Simulation summary

amorphous InGaO_x (In/Ga = 3/1), O atom (bonded to 2 In and 1 Ga; 3.85 Å from the defect) at an O vacancy (charge +2; the missing O was bonded to 1 In and 2 Ga; nearest metals Ga at 2.1 Å, In at 2.3 Å, Ga at 2.8 Å, In at 3.4 Å and Ga at 3.4 Å) by r2SCAN meta-GGA (remark: not checked against measurements; a learned potential made the glass; includes a lasting rearrangement of the glass; without the cell's charged background, about 0.2 eV higher per unit of positive charge; with the core hole its sign may differ) -> initial-state O 1s binding-energy shift (relative to its element's mean in the defect-free film) -0.16 eV, initial-state O 1s binding-energy shift (relative to the same atom without the defect) 0.00 eV
amorphous InGaO_x (In/Ga = 1/2), O atom (bonded to 2 In and 2 Ga; 2.90 Å from the defect) at interstitial H (charge -1; as a hydroxyl; nearest metals In at 2.6 Å, In at 2.8 Å, Ga at 2.9 Å, Ga at 3.0 Å and Ga at 3.4 Å) by r2SCAN meta-GGA (remark: not checked against measurements; a learned potential made the glass; metals trap two of the electrons, and in HSE06 such forms are almost never as stable as charge +1; without the cell's charged background, about 0.2 eV higher per unit of positive charge; with the core hole its sign may differ) -> initial-state O 1s binding-energy shift (relative to its element's mean in the defect-free film) 0.16 eV, initial-state O 1s binding-energy shift (relative to the same atom without the defect) -0.08 eV
a-InGaZnO$_{4}$ (cooling rate 3 K/ps), O atom (bonded to 1 In, 1 Ga and 1 Zn; 2.89 Å from the defect) at an O vacancy (charge +2; the missing O was bonded to 1 In, 1 Ga and 2 Zn; nearest metals Zn at 2.2 Å, In at 2.5 Å, Ga at 2.7 Å, Zn at 3.0 Å and In at 3.5 Å) by r2SCAN meta-GGA (remark: not checked against measurements; a learned potential made the glass; includes a lasting rearrangement of the glass; without the cell's charged background, about 0.2 eV higher per unit of positive charge; with the core hole its sign may differ) -> initial-state O 1s binding-energy shift (relative to its element's mean in the defect-free film) -0.18 eV, initial-state O 1s binding-energy shift (relative to the same atom without the defect) 0.11 eV
amorphous InZnO_x (In/Zn = 5/1), O atom (bonded to 4 In; 3.22 Å from the defect) at an O vacancy (charge +2; the missing O was bonded to 3 In; nearest metals In at 2.0 Å, In at 2.3 Å, In at 2.7 Å, In at 3.2 Å and In at 3.3 Å) by r2SCAN meta-GGA (remark: not checked against measurements; a learned potential made the glass; without the cell's charged background, about 0.2 eV higher per unit of positive charge; with the core hole its sign may differ) -> initial-state O 1s binding-energy shift (relative to its element's mean in the defect-free film) 0.91 eV, initial-state O 1s binding-energy shift (relative to the same atom without the defect) 0.27 eV
amorphous multicomponent oxide with In, Ga and Zn cations in a mole ratio of 1:3:2, O atom (bonded to 1 In and 2 Ga; 3.00 Å from the defect) at an O vacancy holding two H (charge 0; as two H on metals; the missing O was bonded to 2 In and 1 Ga; nearest metals In at 1.8 Å, Ga at 1.8 Å, In at 2.3 Å, Ga at 3.1 Å and Ga at 3.2 Å) by r2SCAN meta-GGA (remark: not checked against measurements; a learned potential made the glass; with the core hole its sign may differ) -> initial-state O 1s binding-energy shift (relative to its element's mean in the defect-free film) 0.35 eV, initial-state O 1s binding-energy shift (relative to the same atom without the defect) 0.22 eV
amorphous multicomponent oxide with In, Ga and Zn cations in a mole ratio of 5:1:3, O atom (bonded to 3 In; 3.13 Å from the defect) at interstitial H (charge -1; as a hydroxyl; nearest metals In at 2.4 Å, In at 2.6 Å, In at 2.6 Å, Ga at 2.7 Å and In at 3.0 Å) by r2SCAN meta-GGA (remark: not checked against measurements; a learned potential made the glass; the structure isn't a minimum in HSE06; it may ionize in a larger cell; metals trap two of the electrons, and in HSE06 such forms are almost never as stable as charge +1; without the cell's charged background, about 0.2 eV higher per unit of positive charge; with the core hole its sign may differ) -> initial-state O 1s binding-energy shift (relative to its element's mean in the defect-free film) -0.29 eV, initial-state O 1s binding-energy shift (relative to the same atom without the defect) -0.25 eV
amorphous multicomponent oxide with In, Ga and Zn cations in a mole ratio of 1:2:1, O atom (bonded to 1 In, 2 Ga and 1 Zn; 3.82 Å from the defect) at an O vacancy holding one H (charge +1; as H on metal; the missing O was bonded to 1 In, 1 Ga and 1 Zn; nearest metals Ga at 1.7 Å, Zn at 1.9 Å, In at 2.9 Å, Zn at 3.5 Å and Ga at 3.5 Å) by r2SCAN meta-GGA (remark: not checked against measurements; a learned potential made the glass; includes a lasting rearrangement of the glass; without the cell's charged background, about 0.2 eV higher per unit of positive charge; with the core hole its sign may differ) -> initial-state O 1s binding-energy shift (relative to its element's mean in the defect-free film) -0.04 eV, initial-state O 1s binding-energy shift (relative to the same atom without the defect) 0.06 eV
amorphous multicomponent oxide with In, Ga and Zn cations in a mole ratio of 2:1:1, O atom (bonded to 3 Ga and 1 Zn; to 2 Ga and 1 Zn without the defect; 2.69 Å from the defect) at an O vacancy holding two H (charge +2; as one H on metal and a hydroxyl; the missing O was bonded to 1 In, 1 Ga and 2 Zn; nearest metals In at 1.8 Å, Zn at 2.0 Å, Zn at 2.2 Å, Ga at 2.4 Å and Zn at 3.6 Å) by r2SCAN meta-GGA (remark: not checked against measurements; a learned potential made the glass; without the cell's charged background, about 0.2 eV higher per unit of positive charge; with the core hole its sign may differ) -> initial-state O 1s binding-energy shift (relative to its element's mean in the defect-free film) 0.32 eV, initial-state O 1s binding-energy shift (relative to the same atom without the defect) -0.26 eV
amorphous multicomponent oxide with In, Ga and Zn cations in a mole ratio of 3:1:1, O atom (bonded to 3 In and 1 Zn; 3.61 Å from the defect) at an O vacancy (charge 0; the missing O was bonded to 1 In and 3 Zn; nearest metals In at 1.2 Å, Zn at 2.0 Å, Zn at 2.4 Å, Zn at 2.8 Å and Zn at 3.3 Å) by r2SCAN meta-GGA (remark: not checked against measurements; a learned potential made the glass; with the core hole its sign may differ) -> initial-state O 1s binding-energy shift (relative to its element's mean in the defect-free film) -0.14 eV, initial-state O 1s binding-energy shift (relative to the same atom without the defect) -0.11 eV
amorphous GaZnO_x (Ga/Zn = 5/1), O atom (bonded to 3 Ga; 3.45 Å from the defect) at interstitial H (charge -1; as a hydroxyl; nearest metals Ga at 2.6 Å, Zn at 2.7 Å, Ga at 3.1 Å, Ga at 3.2 Å and Ga at 3.3 Å) by r2SCAN meta-GGA (remark: not checked against measurements; a learned potential made the glass; metals trap two of the electrons, and in HSE06 such forms are almost never as stable as charge +1; includes a lasting rearrangement of the glass; without the cell's charged background, about 0.2 eV higher per unit of positive charge; with the core hole its sign may differ) -> initial-state O 1s binding-energy shift (relative to its element's mean in the defect-free film) 0.34 eV, initial-state O 1s binding-energy shift (relative to the same atom without the defect) -0.08 eV
amorphous In-Ga-Zn oxide (In:Ga:Zn = 1:1:2), O atom (bonded to 1 In, 1 Ga and 2 Zn; 3.03 Å from the defect) at interstitial H (charge -1; as H on metal; nearest metals Zn at 1.7 Å, In at 1.9 Å, Zn at 2.7 Å, Ga at 2.9 Å and Zn at 3.4 Å) by r2SCAN meta-GGA (remark: not checked against measurements; a learned potential made the glass; usually not the lowest form at this charge; includes a lasting rearrangement of the glass; without the cell's charged background, about 0.2 eV higher per unit of positive charge; with the core hole its sign may differ) -> initial-state O 1s binding-energy shift (relative to its element's mean in the defect-free film) 0.30 eV, initial-state O 1s binding-energy shift (relative to the same atom without the defect) 0.03 eV
amorphous In2O3, O atom (bonded to 4 In; 2.68 Å from the defect) at an O vacancy holding one H (charge +1; as H on metal; the missing O was bonded to 4 In; nearest metals In at 1.9 Å, In at 2.2 Å, In at 2.3 Å, In at 2.5 Å and In at 3.7 Å) by r2SCAN meta-GGA (remark: not checked against measurements; a learned potential made the glass; without the cell's charged background, about 0.2 eV higher per unit of positive charge; with the core hole its sign may differ) -> initial-state O 1s binding-energy shift (relative to its element's mean in the defect-free film) 0.08 eV, initial-state O 1s binding-energy shift (relative to the same atom without the defect) 0.26 eV
amorphous InZnO_x (In/Zn = 1/3), O atom (bonded to 1 In and 3 Zn; 3.91 Å from the defect) at interstitial H (charge -1; as H on metal; nearest metals Zn at 1.8 Å, Zn at 1.9 Å, In at 2.1 Å, Zn at 2.9 Å and Zn at 3.0 Å) by r2SCAN meta-GGA (remark: not checked against measurements; a learned potential made the glass; usually not the lowest form at this charge; without the cell's charged background, about 0.2 eV higher per unit of positive charge; with the core hole its sign may differ) -> initial-state O 1s binding-energy shift (relative to its element's mean in the defect-free film) -0.12 eV, initial-state O 1s binding-energy shift (relative to the same atom without the defect) -0.07 eV
amorphous GaZnO_x (Ga/Zn = 2/1), O atom (bonded to 3 Ga; to 4 Ga without the defect; 3.75 Å from the defect) at an O vacancy holding two H (charge 0; as two H on metals; the missing O was bonded to 3 Ga; nearest metals Ga at 1.6 Å, Ga at 2.2 Å, Ga at 3.1 Å, Zn at 3.2 Å and Ga at 3.3 Å) by r2SCAN meta-GGA (remark: not checked against measurements; a learned potential made the glass; with the core hole its sign may differ) -> initial-state O 1s binding-energy shift (relative to its element's mean in the defect-free film) 0.08 eV, initial-state O 1s binding-energy shift (relative to the same atom without the defect) -0.41 eV
amorphous In-Ga-Zn oxide (In:Ga:Zn = 1:3:6), O atom (bonded to 4 Zn; to 3 Zn without the defect; 3.35 Å from the defect) at interstitial H (charge -1; as a hydroxyl; nearest metals Zn at 2.5 Å, Ga at 2.5 Å, In at 2.6 Å, Zn at 2.6 Å and Zn at 2.9 Å) by r2SCAN meta-GGA (remark: not checked against measurements; a learned potential made the glass; metals trap two of the electrons, and in HSE06 such forms are almost never as stable as charge +1; includes a lasting rearrangement of the glass; without the cell's charged background, about 0.2 eV higher per unit of positive charge; with the core hole its sign may differ) -> initial-state O 1s binding-energy shift (relative to its element's mean in the defect-free film) -0.37 eV, initial-state O 1s binding-energy shift (relative to the same atom without the defect) -0.05 eV
amorphous multicomponent oxide with In, Ga and Zn cations in a mole ratio of 1:1:4, O atom (bonded to 1 In and 3 Zn; 3.96 Å from the defect) at interstitial H (charge -1; as a hydroxyl; nearest metals Zn at 2.5 Å, In at 2.5 Å, Zn at 2.6 Å, Zn at 2.6 Å and In at 2.7 Å) by r2SCAN meta-GGA (remark: not checked against measurements; a learned potential made the glass; it may ionize in a larger cell; metals trap two of the electrons, and in HSE06 such forms are almost never as stable as charge +1; includes a lasting rearrangement of the glass; without the cell's charged background, about 0.2 eV higher per unit of positive charge; with the core hole its sign may differ) -> initial-state O 1s binding-energy shift (relative to its element's mean in the defect-free film) 0.43 eV, initial-state O 1s binding-energy shift (relative to the same atom without the defect) 0.16 eV